Calculations on Hg<sub>3</sub>PbTe<sub>4</sub> in Cm with DFT (r2SCAN) (remark: doubtful: it includes the strain energy of another functional's geometry) yield an E<sub>form</sub> of -0.20 eV per atom.

With PET-OMAD-S (machine-learned potential), we obtain for InGaBSb3 in P3m1 an E<sub>form</sub> of 0.25 eV per atom.

Calculations on BaCu<sub>2</sub>S<sub>3</sub> in Cmcm with PET-OMat-S (machine-learned potential) yield an E<sub>form</sub> of -0.78 eV per atom.

With DFT (PBE), we obtain for HfRe<sub>2</sub> in P6<sub>3</sub>/mmc an E<sub>form</sub> of -0.40 eV per atom.

Calculations on LaNaO<sub>6</sub>Zr<sub>2</sub> in P4/mmm with DFT (PBE) yield an E<sub>form</sub> of -3.16 eV per atom.

With rVV10, we obtain for Tc2N in P63/mmc (remark: doubtful: it includes the strain energy of another functional's geometry) an E<sub>form</sub> of -0.14 eV per atom.

With DFT (PBEsol), we obtain for Ag<sub>2</sub>AlAsIr<sub>2</sub> in P4mm an E<sub>form</sub> of -0.15 eV per atom.

Calculations on Ca3Ag3P2As in P-6 with DFT (PBE) yield an E<sub>form</sub> of -0.78 eV per atom.